Simulation summary

CoNi3Cu2 in Pmn21; PET-OMat-S (machine-learned potential); heat of formation 0.06 eV atom⁻¹